DFT results

When an Ag atom occupying a Mo lattice site (Ag_{Mo}) in epsilon-MoO3 (sublattice concentration 1/8) is calculated with r²SCAN+rVV10, the cell parameter a is 3.881 Å, the b lattice parameter is 3.682 Å, the c lattice constant is 7.226 Å, the mean dopant-site bond length (CN = 4) is 1.992 Å and the volumetric strain based on volume per atom is 1.569 %.
We ran DFT-PBEsol on a (101)-oriented film of Lu2BiO2 (thickness: approx. 7 Å, indexing: ordered cell, substitution: La for outermost Lu) and found that its near-Fermi-level density of states (DOS, window half-width ≈ 0.2 eV) is 0.250 states/eV per atom.
When ordered AlAs0.2P0.6Sb0.2 in Cm is calculated with DFT-r2SCAN, the average bond length from As to its 4 closest atoms is 2.457 Å and the average bond length from P to its 4 closest atoms is 2.392 Å.
We ran DFT-PBEsol on the (010) surface of ordered Sc0.75Al0.25N in Pmmn (slab thickness = 11.1 Å) and found that its VBM depth below vacuum is 3.81 eV.
When V3Cr2Al in P4/mmm is calculated with DFT-r2SCAN, the near-Fermi-level density of states (DOS, window half-width ≈ 0.4 eV) is 0.809 states/eV per atom.
We ran DFT-PBEsol on the (010) surface of Ir6Zn5Ge in Cmmm (slab thickness = 6.4 Å) and found that its surface energy is 2.06 J m-2.
We ran DFT-r2SCAN on a Sn atom occupying a Ga lattice site (Sn_{Ga}) in CaMgGa2 in P4/mmm (sublattice concentration 1/16) and found that its near-Fermi-level density of states (DOS, window half-width ≈ 0.4 eV) is 0.315 states/eV per atom.
When the (001) surface of RbAuSeS2 in C2/c (slab thickness = 13.7 Å) is calculated with r²SCAN+D4, the electron affinity χ is 3.12 eV.
We ran DFT-HSE06 on the (010) surface of Th2Al2C3 in Pnnm (slab thickness = 5.8 Å) and found that its VBM depth below vacuum is 3.44 eV.
When In substituting for Sn in Pd2CuSn in P4/mmm (1 in 8) is calculated with DFT-r2SCAN, the substitutional energy is -0.35 eV.
When the (100) surface of Mn2Fe2Co3 in Imm2 (slab thickness = 6.1 Å) is calculated with DFT-PBEsol (remark: doubtful), the surface energy is 3.18 J m-2.
We ran BEEF-vdW on Al4NP3 in R3m and found that its theoretical lowest direct band-gap energy E_dir is 0.579 eV.